Simulation summary

We ran r2SCAN+U on V9O17 [P-1] and found that its mass density is 4.65 g/cm³ and its energy relative to competing phases is 3 meV atom⁻¹.
When Zn2SnS4 [I-42m] is calculated with DFT (r2SCAN), the mass density is 3.97 g/cm³, the energy relative to competing phases is 42 meV atom⁻¹ and the cohesive energy per atom is 3.30 eV atom⁻¹.
We ran DFT (r2SCAN) on BaP2 [P2_1/c] and found that its mass density is 4.06 g/cm³, its energy relative to competing phases is -5 meV atom⁻¹ and its cohesive energy per atom is 3.94 eV atom⁻¹.
We ran r2SCAN+rVV10 on YInSe2 [R-3m] and found that its mass density is 5.36 g/cm³, its energy relative to competing phases is 33 meV atom⁻¹ and its cohesive energy per atom is 4.60 eV atom⁻¹.
When Ti4MoC4N [P63/mmc] is calculated with DFT (r2SCAN), the mass density is 5.82 g/cm³, the energy relative to competing phases is 13 meV atom⁻¹, the cohesive energy per atom is 7.01 eV atom⁻¹ and the D(E_F) is 0.24 per eV per atom.
When RaSi [Cmcm] is calculated with DFT (r2SCAN), the mass density is 6.20 g/cm³, the energy relative to competing phases is 4 meV atom⁻¹, the cohesive energy per atom is 3.41 eV atom⁻¹ and the D(E_F) is 0.26 per eV per atom.
When Sr3Ti6Ta2O21 [P6_3/mcm] is calculated with r2SCAN+U, the mass density is 5.22 g/cm³, the energy relative to competing phases is 84 meV atom⁻¹ and the D(E_F) is 0.31 per eV per atom.
When BaO (Fm-3m) is measured, the density is 6.02 g/cm³ (halite type) and the cohesive energy is 235 kcal/mol (six-coordinate structure). When rock-salt BaO is calculated with r2SCAN+rVV10, the mass density is 6.06 g/cm³, the energy relative to competing phases is -513 meV atom⁻¹ and the cohesive energy per atom is 5.37 eV atom⁻¹.
When Sm2Co3Ga9 [Cmcm] is calculated with DFT (r2SCAN), the mass density is 8.33 g/cm³, the energy relative to competing phases is 8 meV atom⁻¹ and the D(E_F) is 0.38 per eV per atom.
When ZnZr6N3 [P2_1/m] is calculated with DFT (r2SCAN), the mass density is 6.80 g/cm³, the energy relative to competing phases is 75 meV atom⁻¹, the cohesive energy per atom is 6.23 eV atom⁻¹ and the D(E_F) is 0.44 per eV per atom.
When Ca2Pd3Si5 [Ibam] is calculated with DFT (r2SCAN), the mass density is 5.21 g/cm³, the energy relative to competing phases is 10 meV atom⁻¹, the cohesive energy per atom is 4.66 eV atom⁻¹ and the D(E_F) is 0.30 per eV per atom.
When Ca4Mg3H14 [P-62m] is calculated with DFT (r2SCAN), the mass density is 1.80 g/cm³, the energy relative to competing phases is 1 meV atom⁻¹ and the cohesive energy per atom is 2.70 eV atom⁻¹.
We ran DFT (r2SCAN) on monoclinic YbNbO4 and found that its mass density is 7.67 g/cm³, its energy relative to competing phases is -96 meV atom⁻¹ and its cohesive energy per atom is 6.57 eV atom⁻¹.
When ZrTa2C3 [P-3m1] is calculated with DFT (r2SCAN), the mass density is 11.59 g/cm³, the energy relative to competing phases is 0 meV atom⁻¹, the cohesive energy per atom is 8.24 eV atom⁻¹ and the D(E_F) is 0.27 per eV per atom.
We ran DFT (r2SCAN) on HgCd2Te3 [Cc] and found that its mass density is 6.33 g/cm³, its energy relative to competing phases is 4 meV atom⁻¹ and its cohesive energy per atom is 2.01 eV atom⁻¹.
We ran DFT (r2SCAN) on Y4Pd15Bi [P4/mmm] and found that its mass density is 10.43 g/cm³, its energy relative to competing phases is 0 meV atom⁻¹, its cohesive energy per atom is 4.76 eV atom⁻¹ and its D(E_F) is 0.24 per eV per atom.
We ran DFT (r2SCAN) on MnRu3 [P63/mmc] and found that its mass density is 11.03 g/cm³, its energy relative to competing phases is 35 meV atom⁻¹, its cohesive energy per atom is 5.56 eV atom⁻¹ and its D(E_F) is 0.71 per eV per atom.
When HfZr3 [P6/mmm] is calculated with DFT (r2SCAN), the mass density is 8.25 g/cm³, the energy relative to competing phases is 1 meV atom⁻¹ and the D(E_F) is 0.71 per eV per atom.
Measurements on Y2WO6 (P21/m) find a density of 6630 kg/m³. When Y2WO6 [I-42m] is calculated with DFT (r2SCAN), the mass density is 5.92 g/cm³, the energy relative to competing phases is 110 meV atom⁻¹ and the cohesive energy per atom is 6.91 eV atom⁻¹.
When MgGeN2 (Pna21) is measured, the density is 4.41 g/cm³ (X-ray density, X-ray powder diffraction). We ran DFT (r2SCAN) on wurtzite-derived MgGeN2 and found that its mass density is 4.41 g/cm³, its energy relative to competing phases is -257 meV atom⁻¹ and its cohesive energy per atom is 4.51 eV atom⁻¹.
We ran DFT (r2SCAN) on SrMg2As2 [P-3m1] and found that its mass density is 3.79 g/cm³, its energy relative to competing phases is -125 meV atom⁻¹ and its cohesive energy per atom is 3.35 eV atom⁻¹.
When CaNi2As2 [I4/mmm] is calculated with DFT (r2SCAN), the mass density is 6.25 g/cm³, the energy relative to competing phases is -20 meV atom⁻¹, the cohesive energy per atom is 4.15 eV atom⁻¹ and the D(E_F) is 0.46 per eV per atom.
We ran DFT (r2SCAN) on C15 YRh2 and found that its mass density is 9.29 g/cm³, its energy relative to competing phases is -84 meV atom⁻¹, its cohesive energy per atom is 5.77 eV atom⁻¹ and its D(E_F) is 0.48 per eV per atom.
In the lab, TaIr3 (Pm-3m) shows a density of 20.6 g/cm³ (approximate). We ran DFT (r2SCAN) on L12 TaIr3 [Pm-3m] and found that its mass density is 21.26 g/cm³, its energy relative to competing phases is -160 meV atom⁻¹, its cohesive energy per atom is 8.05 eV atom⁻¹ and its D(E_F) is 0.28 per eV per atom.